## Ag₂HfCl₆ (P3̄1m)
rev-vdW-DF2 results
volume: 25.3 A^3/atom

## DyNiPt3Al5 (P3m1)
r2SCAN meta-GGA results
mass density: 8.99 g/cm3
decomposition energy ΔE_d (compound minus competing phases): 149 meV per atom
D(E_F): 0.46 per eV per atom

## HfZrGe₂ (Pmn2₁)
r2SCAN meta-GGA results
formation energy per atom: -0.79 eV atom⁻¹

## double perovskite Sr₂ScTaO₆ (P2₁/c)
r2SCAN meta-GGA results
formation energy per atom: -3.50 eV atom⁻¹

## SrPdBi (Pnma)
r²SCAN+rVV10 results
mass density: 8.59 g/cm3
decomposition energy ΔE_d (compound minus competing phases): -25 meV per atom
E_coh: 3.81 eV atom⁻¹
D(E_F): 0.56 per eV per atom

## Mg3AlP3 (P63mc)
r2SCAN meta-GGA results
volume: 20.1 A^3/atom

## BaLaYMgPo₅ (Cmc2₁), H interstitial (Hᵢ)
the study of a defect (r²SCAN+rVV10, against HSE06's band edges) results
ΔH_f of the defect at E_F = E_VBM + E_g/2 in its most favorable growth limit: 1.57 eV
formation energy of interstitial H⁺ with the Fermi level at the valence band maximum: 1.05 eV

## Ga-doped Ge (10^17.9 cm⁻³) grown at 750 °C
VASP (PBEsol with hybrid band edges) results
log₁₀ of the valence-band hole concentration in cm⁻³: 17.90
supersaturation expressed as a chemical potential difference: -1.07 eV

## fourfold vacancy beside Sn in polar HfO2 at Δμ(O) = −1 eV
VASP (PBEsol, Makov-Payne) results
thermodynamic trap depth for the first electron: 2.33 eV
first-electron optical trap depth: 3.61 eV
U_eff: -0.445 eV

## H/Si₂/H film (ε = +2.1%, p_s = 2.5×10¹³ cm⁻²)
Our DFT code (LDA, charged gate) results
Stark shift ΔE_g: -5 meV
capacitance-equivalent thickness t_CET: 1.68 nm

## NaTaN₂ (R3̄m)
HSE06 hybrid DFT results
theoretical band gap: 2.25 eV

## La3Ni3In3H (P3), no spin
r2SCAN meta-GGA results
volume: 20.4 A^3/atom

## MnF₂ (P3̄m1)
r²SCAN+rVV10 results
non-dispersion part of the exfoliation energy: 4.2 meV/Å^2

## GeS (Cmc2₁)
r²SCAN+D4 results
mass density: 4.02 g/cm3
experiment: GeS (amorphous): density 3.31 g/cm³ (freshly precipitated powder)

## 4H polytype of SiC containing 10^18.8 B dopant atoms/cm³ after growth at 1350 °C in a 10^−1 bar hydrogen ambient with anion share 0.6
Our DFT code (r²SCAN) results
remark: hydrogen from H2 or its compound with the anion, whichever gives it the lower chemical potential
log₁₀ of the valence-band hole concentration in cm⁻³: 17.95
E_A − E_V: 0.165 eV
log10 of the compensating charge concentration in cm⁻³: 14.73
supersaturation expressed as a chemical potential difference: 0.391 eV

## InSnF₃ (P4/nmm)
r2SCAN meta-GGA results
conduction-band density of states effective mass: 2.00 mₑ
lightest principal electron mass: 0.60 mₑ
electron effective mass in the heaviest direction: 0.74 mₑ
energy separation to the next conduction band at the CBM: 0.51 eV
valence-band DOS effective mass: 8.24 mₑ
m_h* along the lightest direction: 1.70 mₑ